* MnNi6Zn (P-6m2), neutral Mn-on-Ni antisite (site 1 of 2), 24-atom cell, from the pure elements: DFT-r2SCAN (remark: doubtful) formation enthalpy -0.02 eV
* Au4InSn2 (Pbam), point defect Hg_In, 1 of 4 replaced: DFT-PBEsol (remark: doubtful) density of states within about 0.4 eV of the Fermi energy 0.311 states/eV per atom
* MgPtAl5 (P4/mmm), neutral point defect Mg_Pt, 28-atom supercell, referenced to the pure elements: DFT-HSE06 (remark: doubtful: it includes the strain energy of another functional's geometry) formation enthalpy 4.91 eV
* TiTa2B4 (Immm): r2SCAN+SOC density of states within about 0.4 eV of the Fermi energy 0.181 states/eV per atom
* CaPd2Sn, (100)-oriented slab, ~8 Å thick, indexed on the ordered crystal's axes, outermost Sn replaced by Pb: vdW-DF3-opt2 density of states within about 0.2 eV of the Fermi energy 0.567 states/eV per atom
* MgCd3S3Se (P3m1), neutral Cd vacancy (site 3 of 3), 32-atom cell, from the pure elements: DFT-r2SCAN formation enthalpy 3.96 eV
* FeCo4Ni7 (P-1), (001) surface, 18.0 Å film: DFT-HSE06 net magnetization 1.38 μ_B/atom
* WTiMo2Se8 (Imm2), neutral point defect Vac_Mo, 24-atom supercell, referenced to the pure elements: rVV10 formation enthalpy 4.27 eV
* Ti6MoCo5 (Immm), (001)-oriented surface, film 18.8 angstroms in thickness: BEEF-vdW (remark: doubtful) work function 4.38 eV
* HfFeB4 (Cmmm), (010)-oriented surface, film 9.0 angstroms in thickness: GAM surface energy per unit area 3.27 J/m²
* Zr3Fe4In (C2/m): DFT-r2SCAN density of states within about 0.4 eV of the Fermi energy 0.801 states/eV per atom
* In5GaAs3Sb3 (P3m1), neutral point defect Vac_In (site 1 of 5), 36-atom supercell, referenced to the pure elements: DFT-HSE06 (remark: doubtful: it includes the strain energy of another functional's geometry) formation enthalpy 2.48 eV
* Sc2Ge2Se5 (Cm), neutral point defect Vac_Se (site 1 of 5), supercell size: 36 atoms: GW (G0W0@r2SCAN) (remark: doubtful) calculated largest spacing between adjacent energy levels near the Fermi level 0.724 eV, calculated energy separation between the highest filled and lowest empty states 0.724 eV
* Sc5Ti3N8 (R-3m), point defect In_Sc (site 1 of 3), In doping level: 10%: PBEsol+DMFT max. long-lived d moment (PM state) 0.069 μ_B, largest instantaneous d-electron local moment 1.374 μ_B
* Ti2W4CN5 (P3m1), Cl substituting for C, 1 in 4: HISS (remark: doubtful: the cell isn't fully relaxed) density of states within about 0.4 eV of the Fermi energy 0.183 states/eV per atom
* SbSeO (C2), atomically thin sheet, 1-layer slab: HSE06+D3(BJ) (remark: doubtful: it includes the strain energy of another functional's geometry) formation energy per atom -0.52 eV atom⁻¹
* BaPtZn (P63/mmc), point defect In_Zn, 1 of 12 replaced: r2SCAN+SOC (remark: doubtful: it includes the strain energy of another functional's geometry) ΔE_sub 0.10 eV
* LaInPo2 (Amm2), (010)-oriented surface, film 8.9 angstroms in thickness: HISS+SOC ionisation energy 4.46 eV
* WCr2BiO8 (Cmmm), neutral O vacancy (next to 2 Cr), 24-atom cell, from the pure elements: DFT-r2SCAN (remark: doubtful: it includes the strain energy of another functional's geometry) formation enthalpy 1.93 eV
* CdZn3S2Se2 (Cm): DFT-r2SCAN conduction-band effective mass 0.15 mₑ
* Co2AlSi (Fm-3m): DFT-PBEsol formation energy per atom -0.63 eV atom⁻¹
* Cd6ZnS7 (I-4m2), neutral point defect Vac_S (site 1 of 4), 28-atom supercell, referenced to the pure elements: r2SCAN+D3(BJ)-ATM formation enthalpy 3.01 eV
* Cd3ZnSe3Te (R3m), neutral point defect Se_Te, supercell size: 32 atoms: DFT-HSE06 calculated largest spacing between adjacent energy levels near the Fermi level 1.472 eV, calculated energy separation between the highest filled and lowest empty states 1.472 eV
* Ta2W (Cmcm), (110)-oriented surface, film 9.4 angstroms in thickness: DFT-HSE06 work function 3.65 eV